First-principles data

Task: estimate the r²SCAN ΔSCF on r²SCAN+rVV10 geometries result for a surface Al atom (bonded to 6 Ru and 3 Al, and to Ti of the adsorbate; 0.1 Å below the adsorbate-free surface's top heavy atom; one of 2 alike) beside reacted TiCl4 (split into Cl3Ti (on Al and Ru) and Cl (on Al and Ru)) on pristine RuAl(110) (surface concentration Γ = 1.00 nm⁻²) (remark: its lab check passed, but had no case like this; its calibration, in a metal, may not carry over; other products may be lower).
Answer: BE(Al 2p3/2) relative to the Fermi edge with single-line experimental calibration 71.86 eV